DFT results

formula, system, functional, remark, "energy of the transition state less that on the clean surface, both relative to the gas [eV]"
decomposition of CH3OH* to CH2OH* + H* over Rh(111) in the presence of coadsorbed cyclopentadienyl (Cp) at 1.9 nm⁻², 1.57 nm² of surface per periodic cell, optB88-vdW//rev-vdW-DF2, the same calculation in rev-vdW-DF2 missed its lab check on clean surfaces' barriers; it binds differently on the clean surface; the clean surface's cell may differ in width, 0.06
reaction N2H4* → 2 NH2* on Ru(10-15) precovered with 1.2 dmpd per nm², "1.69 nm² cell, dmpd: 2,4-dimethylpentadienyl", optB88-vdW//rev-vdW-DF2, the same calculation in rev-vdW-DF2 missed its lab check on clean surfaces' barriers; the clean surface's cell may differ in width, 0.39
the reaction Mo(PhMe)2* → Mo(cyclo[C(CH2)CHCHCHCHCH])(PhMe)* + H* on Mo(110) precovered with 9.1 H per nm², 1.75 nm² cell, RPBE//rev-vdW-DF2, -, 0.26
reaction Ir(MeCp)(cod)* → Ir(cod)* + (MeCp)* on Ir(111) precovered with 5.6 CO per nm², "1.61 nm² cell, cod: 1,5-cyclooctadiene", RPBE//rev-vdW-DF2, DFT didn't follow the whole path; the clean surface's value is doubtful, 1.14
SiH3N(CH3)2(ad) → SiH2N(CH3)2(ad) + H(ad) on Co/Si-terminated CoSi(100) precovered with CO at 3.4 × 10¹⁴ cm⁻², 1.17 nm² of surface per periodic cell, rev-vdW-DF2, this method missed its lab check on clean surfaces' barriers; the clean surface's value is doubtful, -0.16
Si2Cl6* → 2 SiCl3* reaction on silicon-terminated tetragonal MoSi2(112) precovered with 19.4 molybdenum atoms per nm², 1.24 nm² of surface per periodic cell, optB88-vdW//rev-vdW-DF2, "the same calculation in rev-vdW-DF2 missed its lab check on clean surfaces' barriers; the clean surface's value is doubtful; only an estimate, as no saddle converged; a reactant or product has no intact minimum; it binds differently on the clean surface", -1.19